Calculated properties

formula & space group & case & lab value & functional & remark & ionization energy [eV] \\
\hline
MgO(001) slab & - & 10.5 Å film & MgO (Fm-3m): ionisation energy 6.7 eV (MIES) & r²SCAN & - & 5.45 \\
2H-SnS$_2$ & #164 & 2D sheet, 5 layers & SnS2 (P-3m1): ionisation energy 6.44 eV (single crystal, 300 K, slight surface contamination, possible band bending, XPS) & HSE06@PBE & - & 7.15 \\
AlN(11$\bar{2}$0) slab & - & 9.4 Å film & AlN (P63mc): ionisation energy 9.5 eV (air-exposed epitaxial film, unchanged after sputter and anneal, synchrotron ARUPS) & r2SCAN+D4 & - & 6.01 \\
W$_3$S$_5$Se & - & 2D sheet & - & HSE06 & doubtful & 5.81 \\
AlY$_3$N$_4$(11$\bar{2}$0) slab & #166 & 5.0 Å film & - & PBEsol & - & 3.14 \\
NbCuO$_3$(11$\bar{2}$0) slab & #167 & 7.7 Å film & - & PBEsol & - & 5.65 \\
Janus PtSSe & - & 2D sheet, 2 layers & - & LDA & doubtful & 5.79 \\
HfSnO4 & Pnc2 & (010) surface, 4.9 Å film & - & vdW-DF-C09 & - & 7.62 \\
GaInAsSb(11$\bar{2}$0) slab & #160 & 8.8 Å film & - & RPBE & - & 4.65 \\
HfSe2 & P21/c & (001) surface, 12.9 Å film & - & PBEsol & - & 5.35 \\
Hf3SeS5 & - & sheet & - & PBE & - & 6.13 \\
GeBiSbSe$_4$ & #160 & 2D sheet, 1 layer & - & LDA & doubtful & 5.02 \\
Sb$_2$Te$_3$ & #166 & 2D sheet, 2 layers & - & HSE06 & - & 4.83 \\
Ga$_3$InN$_4$(010) slab & #8 & 8.2 Å film & - & r2SCAN+D3(BJ) & - & 5.82 \\
Ga$_2$InAl$_3$TeSe$_5$ & - & 2D sheet & - & PBE & doubtful & 5.90 \\
NbAlO$_4$(010) slab & #65 & 9.9 Å film & - & PBE & - & 7.06 \\
ZnMgO$_2$(010) slab & #12 & 4.5 Å film & - & r2SCAN+D3(BJ) & - & 4.54 \\
BAs & P63/mmc & sheet, 3 layers & - & HSE06 & - & 5.24 \\
MoW$_2$S$_6$ & #8 & 2D sheet, 2 layers & - & rev-vdW-DF2 & doubtful & 5.38 \\
Ca2ZnN2 & I4/mmm & (110) surface, 10.0 Å film & - & r²SCAN & - & 3.66 \\
Li3Sb & Fm-3m & (110) surface, 9.3 Å film & Li3Sb (α, Na3As type, P63/mmc): ionisation energy 3.9 eV (photoemissive threshold) & HSEsol & - & 4.19 \\
Ga2AlPAs2 & P3m1 & (11-20) surface, 5.9 Å film & - & PBE & - & 5.24 \\
HgCaF$_4$(010) slab & #65 & 11.1 Å film & - & rSCAN & - & 7.48 \\
SnGeS$_2$ & #26 & 2D sheet, 1 layer & - & HSE06@PBE & doubtful & 5.00 \\